Computed values

formula, symmetry, system, functional, remark, result
tetragonal Ru₂AgGa₄, I4/mmm, -, DFT-r2SCAN, -, density 8.937 g/cm³; mean distance to the nearest neighbour 2.610 Å; lattice constant a 6.057 Å; lattice constant c 5.966 Å; mean distance from the Ag site to its 8 nearest neighbours 2.610 Å
orthorhombic Nb₂MoW, Imm2, -, DFT-r2SCAN, -, density 11.58 g/cm³; mean distance to the nearest neighbour 2.786 Å; mean distance from W to its 8 nearest neighbours 2.788 Å; mean distance from Mo to its 8 nearest neighbours 2.788 Å
tetragonal BeAl₂Se₄, I4̄, -, DFT-r2SCAN, -, density 4.010 g/cm³; mean distance to the nearest neighbour 2.307 Å; lattice constant a 5.381 Å; lattice constant c 10.84 Å; mean distance from Se to its 3 nearest neighbours 2.357 Å
RbKPtF6, P312, -, DFT-HSE06, -, density 3.822 g/cm³; mean distance to the nearest neighbour 2.120 Å; lattice constant a 6.260 Å; mean distance from the K site to its 6 nearest neighbours 2.619 Å
rhombohedral Cd₃Be₂S₄Se, R3m, -, DFT-HSE06, -, density 4.370 g/cm³; mean distance to the nearest neighbour 2.312 Å; lattice constant a 3.877 Å; lattice constant c 49.25 Å; mean distance from the Be site to its 4 nearest neighbours 2.256 Å
Sn4Se3S, Cm, -, DFT-PBEsol, -, density 4.993 g/cm³; mean distance to the nearest neighbour 2.674 Å; lattice constant a 15.79 Å; lattice constant b 3.857 Å; lattice constant c 11.29 Å; β of the conventional cell 134.0 °
Zr6C, P-31m, -, DFT-r2SCAN, -, density 6.237 g/cm³; mean distance to the nearest neighbour 2.280 Å; lattice constant a 5.717 Å; lattice constant c 5.261 Å; mean distance from Zr to its nearest neighbour 2.280 Å
orthorhombic Zn₃S₂Se, Pmn2₁, -, DFT-r2SCAN, -, density 4.563 g/cm³; mean distance to the nearest neighbour 2.350 Å; lattice constant a 3.876 Å; lattice constant b 11.64 Å; lattice constant c 5.471 Å; mean distance from the Zn site to its 4 nearest neighbours 2.374 Å
tetragonal PtAl₄Si, P4/mmm, -, DFT-r2SCAN, -, density 5.274 g/cm³; mean distance to the nearest neighbour 2.546 Å; lattice constant a 4.247 Å; lattice constant c 5.781 Å; mean distance from the Si site to its 8 nearest neighbours 2.603 Å
MgGa2S3Te, P1, -, DFT-r2SCAN, -, density 3.706 g/cm³; mean distance to the nearest neighbour 2.361 Å; lattice constant a 5.618 Å; lattice constant b 5.838 Å; lattice constant c 6.497 Å; mean distance from S to its 3 nearest neighbours 2.357 Å
tetragonal Ti₂Pt₂InBi, I4̄2d, -, DFT-HSE06, -, density 11.06 g/cm³; mean distance to the nearest neighbour 2.662 Å; lattice constant a 6.232 Å; lattice constant c 12.52 Å; mean distance from Bi to its 4 nearest neighbours 2.717 Å
double perovskite Ba₂LuNbO₆, -, -, DFT-HSE06, -, density 7.218 g/cm³; mean distance to the nearest neighbour 2.203 Å; lattice constant a 8.376 Å; mean distance from the Nb site to its 6 nearest neighbours 1.986 Å
rhombohedral MgZn₆Te₇, R3m, -, DFT-r2SCAN, -, density 5.306 g/cm³; mean distance to the nearest neighbour 2.655 Å; lattice constant a 4.354 Å; lattice constant c 74.92 Å; mean distance from the Te site to its 4 nearest neighbours 2.670 Å
monoclinic Mg₂CoZn₂Hg, C2/m, -, DFT-r2SCAN, -, density 7.469 g/cm³; mean distance to the nearest neighbour 2.664 Å; lattice constant a 8.780 Å; lattice constant b 5.012 Å; lattice constant c 5.273 Å; β of the conventional cell 122.8 °
cubic Gd₃GaO, Pm3̄m, uniaxial [001] strain of -1.2%, DFT-PBEsol, not the ground state, density 8.988 g/cm³; mean distance to the nearest neighbour 2.532 Å; shortest distance from Gd to its first shell of neighbours 2.321 Å; longest distance from Gd to its first shell of neighbours 2.355 Å; mean transverse strain 0.246 %
ZnHfN2, R-3m, -, DFT-HSE06, -, density 10.12 g/cm³; mean distance to the nearest neighbour 2.215 Å; lattice constant a 3.205 Å; lattice constant c 15.05 Å; mean distance from the Zn site to its 6 nearest neighbours 2.279 Å